HSE06 run on orthorhombic KGdFeO3 [Cmcm] finished: calculated energy gap = 2.41 eV
r2SCAN+rVV10 run on triclinic C14H11ClF3N [P-1] finished: mean net atomic charge of C from Bader analysis = 0.19 e, mean net atomic charge of H from Bader analysis = 0.14 e, mean net atomic charge of N from Bader analysis = -1.36 e, mean net atomic charge of Cl from Bader analysis = -0.79 e, mean net atomic charge of F from Bader analysis = -0.68 e